formula; system; functional; remark; result
Σ53 (6-41)[11-2] symmetric tilt grain boundary in fcc Cu; -; RPBE; "not checked against measurements; the work of separation may be too high; may not be converged; may depend on the cell's size"; W_sep 2.19 J m-2
Σ9 (221)[1-10] symmetric tilt grain boundary in L12 Al3Sc; -; PBEsol; not checked against measurements; W_sep 2.22 J m-2
Σ9 (7 7 10)/(-1 -1 14)[1-10] asymmetric tilt grain boundary in bcc W; -; RPBE; not checked against measurements; W_sep 4.46 J m-2
Σ5 (310) twin boundary in B20 CoSi; -; RPBE; not checked against measurements; W_sep 2.66 J m-2
Σ65 (740)[001] symmetric tilt grain boundary in fcc Ir; -; PBEsol; not checked against measurements; W_sep 5.00 J m-2
the Σ51 (551)[1-10] symmetric tilt grain boundary in rock-salt MgO; -; r2SCAN; "not checked against measurements; a lower structure may exist"; W_sep 2.25 J m-2
fcc rhodium bicrystal with a Σ3 [1-10] asymmetric tilt boundary joining (55-1) and (117) planes; -; RPBE; not checked against measurements; W_sep 3.42 J m-2
Σ35 (513)[11-2] symmetric tilt grain boundary in diamond-cubic Ge; -; r2SCAN; not checked against measurements; W_sep 2.13 J m-2
Σ27 (552)[1-10] symmetric tilt grain boundary in CsCl-type NiAl; -; PBEsol; "not checked against measurements; the cut leaves faces that lie above the crystal's plain ones"; W_sep 3.09 J m-2
Σ31 (651)[-111] symmetric tilt grain boundary in bcc Ta; -; PBEsol; "not checked against measurements; may depend on the cell's size"; W_sep 4.44 J m-2
CoSi2/S/CoSi2 stack (fluorite (111) leads, both Si-terminated, 8.2 S atoms/nm²); layers listed bottom to top, parallel close-packed rows, the two electrodes aligned; PBEsol; "the same calculation in r2SCAN missed its lab check; an idealized interface"; smallest work of separation among the possible fracture planes 1.10 J m-2
(012) twin in MnP-type NiSi; -; RPBE; "not checked against measurements; the cut leaves faces that lie above the crystal's plain ones"; W_sep 2.35 J m-2
Σ5 (110)/(7-10)[001] asymmetric tilt grain boundary in diamond-cubic Si; -; PBEsol; not checked against measurements; W_sep 2.69 J m-2
(21-32) twin boundary in ruthenium with the hexagonal close-packed structure; -; r2SCAN; not checked against measurements; W_sep 4.93 J m-2
Σ15 (5-12)[11-2] symmetric tilt grain boundary in bcc Nb; -; RPBE; not checked against measurements; W_sep 3.21 J m-2
Mo/O/Mo sandwich with bcc (110) leads and an O coverage of 44.5 atoms/nm²; layers listed bottom to top, close-packed directions aligned; r2SCAN; "this method missed its lab check; an idealized interface; the parted faces rebuild; a lower structure may exist"; smallest work of separation among the possible fracture planes 0.92 J m-2
Σ83(119) STGB with tilt axis [1-10] in fcc Al; -; r2SCAN; not checked against measurements; W_sep 1.63 J m-2
(110) twin in C54-type TiSi2; with a the shortest axis and c the longest; r2SCAN; "not checked against measurements; a lower structure may exist"; W_sep 3.19 J m-2
θ-CuAl2(110) homojunction with Al/Al2 terminations and an interfacial O coverage of 3.3 atoms nm⁻²; layers listed bottom to top, close-packed directions aligned; PBEsol; "the same calculation in r2SCAN missed its lab check; an idealized interface"; smallest work of separation among the possible fracture planes 2.42 J m-2
Σ15 (5-12)[11-2] symmetric tilt grain boundary in diamond-cubic C; -; PBEsol; "not checked against measurements; a lower structure may exist"; W_sep 6.15 J m-2
Σ11 (113)[1-10] symmetric tilt grain boundary in rock-salt ZrN; -; PBEsol; not checked against measurements; W_sep 2.56 J m-2
the Σ3 (77-5)/(-1 -1 11)[1-10] asymmetric tilt grain boundary in fcc Au; -; RPBE; "not checked against measurements; the work of separation may be too high; may not be converged"; W_sep 0.90 J m-2
Σ11 (113)[1-10] symmetric tilt grain boundary in CsCl-type RuAl; -; r2SCAN; not checked against measurements; W_sep 3.83 J m-2
(331)[1-10] Σ19 symmetric tilt GB in CsCl-structured IrAl; -; RPBE; not checked against measurements; W_sep 2.48 J m-2